| Compound | Symmetry | System | Theory | Remark | Result |
|---|---|---|---|---|---|
| SrMnSb | P4/nmm, #129 | P = 4.5 GPa | HSE06 | - | electronic DOS in a window of about ±0.2 eV centered on the Fermi energy 0.338 states/eV per atom; spin polarisation near the Fermi level -96.55 %; Voigt–Reuss–Hill shear modulus 35.88 GPa; Young's modulus (Voigt–Reuss–Hill average) 90.44 GPa; stiffness matrix element C11 112.5 GPa; stiffness matrix element C12 40.93 GPa |
| Y4CSn2 | I4/mmm, #139 | - | SevenNet-l3i5 (machine-learned potential) | without LO-TO splitting | ω_max(Γ) 421 cm-1 |
| LaPd2Zn2 | I4/mmm, #139 | - | MACE-MPA-0 (machine-learned potential) | without LO-TO splitting | ω_max(Γ) 164 cm-1 |
| SrAl2ZrO6 | P4/mmm, #123 | - | PBEsol | - | calculated E_gap 1.7 eV |
| Cr3GaC2 | P6_3/mmc, #194 | - | PBEsol | - | electronic DOS in a window of about ±0.4 eV centered on the Fermi energy 0.985 states/eV per atom; spin polarisation near the Fermi level 7.35 %; Voigt–Reuss–Hill shear modulus 112.9 GPa; Young's modulus (Voigt–Reuss–Hill average) 285.8 GPa; stiffness matrix element C11 336.3 GPa; stiffness matrix element C12 107.5 GPa |
| CsPo | Pbam, #55 | (001) in-plane biaxial strain of +2% | r2SCAN | - | average electron effective mass 0.79 m₀ |
| SrGeTe2 | P4/mmm, #123 | in the unit cell of CaGeTe2 | TASK | - | hole effective mass (harmonic mean over directions) 0.076 m₀ |
| TlVF8 | Amm2, #38 | - | r2SCAN | - | 50th-percentile optical transition energy 6.257 eV |
| TaV2MoO6 | R3 | - | LDA | - | electronic DOS in a window of about ±0.2 eV centered on the Fermi energy 0.538 states/eV per atom; spin polarisation near the Fermi level 71.85 %; maximum local spin moment 1.460 μ_B |
| ordered GeS0.375Se0.5Te0.125 | P4/mmm, #123 | - | r2SCAN | - | spectral reflectance at 589 nm 65.87 %; index of refraction at 589 nm 5.274; k at 589 nm 4.737; index of refraction at 193 nm 0.800; k at 193 nm 1.524 |
| Y4Ti3O12 | R-3, #148 | - | r2SCAN | - | enthalpy of formation -3.7 eV/atom |
| K2AgAuSe2 | C2/m | on the lattice of K2AgAuS2 | HSE06 | - | calculated smallest valence-to-conduction band gap at the same k-point 3.227 eV; hole effective mass (harmonic mean over directions) 0.772 m₀ |
| InSbTe2 | P4/mmm | - | HSE06 | - | calculated E_gap 0.0 eV |
| Ba4Fe | Pm-3m, #221 | - | MACE-MPA-0 (machine-learned potential) | - | volume 52 A^3/atom |
| InCl3 (indium(III) chloride) | - | 2D sheet | GLLB-SC | - | calculated E_gap 6.7 eV |
| LiSc2BiO6 | R3, #146 | (0001) in-plane biaxial strain of -2.25% | BEEF-vdW | - | hole effective mass (harmonic mean over directions) 1.878 m₀; strain energy Es 10.51 meV/atom; average of the two in-plane principal stresses (tension taken as positive) -5.879 GPa |
| WIr2Co | Ama2, #40 | - | rMS-RPBEl | - | volume 13 A^3/atom |
| MnCu2Ga | F-43m, #216 | - | rSCAN | doubtful: it includes the strain energy of another functional's geometry | enthalpy of formation -0.1 eV/atom |
| Ti6N6TeS2 | P-31m, #162 | in the unit cell of Zr6N6TeS2 | PBEsol+DMFT | - | maximum dynamically screened moment of a d shell in the paramagnetic state 0.000 μ_B; max. instantaneous d moment 1.326 μ_B; quasiparticle mass renormalisation 1.075 |
| C4H6N2O4 | P-1, #2 | - | LDA | doubtful | hole effective mass (harmonic mean over directions) 3.358 m₀ |
| Ge (germanium) | R-3m, #166 | - | PBEsol | - | electronic DOS in a window of about ±0.2 eV centered on the Fermi energy 0.465 states/eV per atom; mean carrier speed at the Fermi energy 14.21 10⁵ m/s |
| GaAlSe2 | P-6m2 | -3% biaxial strain in the (0001) plane | MACE-MPA-0+D3(BJ) (machine-learned potential) | - | volume 24 A^3/atom |
| CaAgGe | P6_3/mmc, #194 | - | LDA | - | electronic DOS in a window of about ±0.2 eV centered on the Fermi energy 0.406 states/eV per atom |
| TiNiCu2 | P4/nmm, #129 | - | HSE06 | - | enthalpy of formation -0.2 eV/atom |